Computed values

When 3C-SiC (F-43m) containing 3.0×10²¹ cm⁻³ of substitutional Bi_C (6.25% of the C sublattice) (periodic array of neutral dopants, at the undoped r2SCAN lattice, no spin-orbit coupling) is calculated with r²SCAN (remark: not checked against measurements; one dopant per cell can't show mixed charge states), the ratio of free-electron concentration to dopant concentration is 1.
We ran r²SCAN+rVV10 on tetragonal HfO2:Ce (P42/nmc, Ce at 6.25% of cations) (stress-free, one quasi-random Hf30Ce2O64 cell) and found that its shortest pseudocubic lattice parameter is 5.069 angstrom, its median of the three pseudocubic lattice parameters is 5.073 angstrom and its longest pseudocubic lattice constant is 5.192 angstrom.
When host Si-O bond close to the interface of an amorphous SiO2 film on amorphous InGaZnO4 (0.1 Å into the amorphous InGaZnO4 from interface 2, total charge 0, reaction: Si-O + H2O → Si-OH + H-O) is calculated with RPBE (remark: one path at one site in one model; the products have a lower arrangement; not checked against measurements), the final-state energy, E_FS, with the bare neutral site and H2O in the gas phase as the energy zero is 1.78 eV.
When the aqueous cleavage of the Sb-O bond of Sb(OH)2-OSb(OH)2 (a cluster model of the native oxide of a III-V compound of Sb) by HF with H3O⁺ (3 further explicit waters, etchant at 1 mol/L, its parts already together, associative path) is calculated with LC-ωPBE-D3(BJ)/SMD//B3LYP-D4 (remark: this method missed its lab check; rough, as its top isn't a saddle), the effective activation Gibbs energy at 25 °C (maximum rise above the lowest preceding minimum, reactants included) is 19.7 kJ mol⁻¹ and the log10 of the per-bond transition state theory rate in s⁻¹ at 25 °C with 1 M preformed etchant complex is 9.3.
When oxygen vacancy near the interface of germanium (001) with GeO2 (2.1 Å into the amorphous GeO2 from interface 1, total charge 0, reaction: Ge-Ge + H2 → Ge-H + H-Ge) is calculated with HISS (remark: one path at one site in one model; may include a change elsewhere in the stack; not checked against measurements), the IS energy referenced to the separated reactants, neutral site and gas-phase H2 is 0.21 eV, the E_TS − E(site⁰) − E(H2, gas) is 3.06 eV and the final-state energy, E_FS, with the bare neutral site and H2 in the gas phase as the energy zero is 0.90 eV.
We ran rev-vdW-DF2 on r²SCAN+rVV10 geometries on the reaction P=O + HF → P(F)-OH of one molecule with one P=O bond in P-doped amorphous SiO2 (PSG) with eight Si atoms for every P atom (simulation cell Si32P4O74) (at one 1.46 Å bond picked for a low transition state, with the attacked P bonded to 4 O, and the double bond's O to 1 P) (remark: barely checked against measurements; the glass is a bond-switching model; other bonds change too; probably about 0.2 eV too low, to judge by coupled cluster on molecules; the highest of 2 saddles) and found that its TS energy (relative to the isolated molecule and bare glass) is 0.04 eV and its activation energy E_a from the lowest-energy pre-reaction state at the bond is 0.54 eV.
We ran scalar-relativistic PBE0 on a neutral Tc atom interacting with a neutral La atom in vacuum (lowest electronic state found, head-on collision, by centre-of-mass energy) (remark: not checked against measurements) and found that its r_min at 1 eV is 1.729 angstrom, its r_min at 3 eV is 1.682 angstrom, its r_min at 10 eV is 1.573 angstrom, its r_min at 30 eV is 1.413 angstrom, its r_min at 100 eV is 1.190 angstrom and its r_min at 300 eV is 0.965 angstrom.
We ran GGA-PBEsol on a V_O defect in the TiN(001)–m-ZrO2(010)–TiN(001) sandwich (2.0 Å from the electrode's outer plane at interface 2, at a site bonded to 1 Ti + 2 Zr, 9.2×10¹³ per cm²) (remark: one site in one model; includes a wider rearrangement of the stack; not checked against measurements) and found that its formation energy at the Fermi energy of the electrode, using the O2 molecule as the chemical potential reference is 5.28 eV, its scavenging energy to move this site's O into the electrode (negative if favourable) (on an inner site of the electrode's N in its middle plane, which is pushed towards the interface or into it) is 6.62 eV, its reaction energy for O scavenging from this site by an existing N vacancy in the electrode (negative = exothermic) is 1.03 eV and its O transfer energy from this site to the nearer interface (negative = favourable) is 0.05 eV.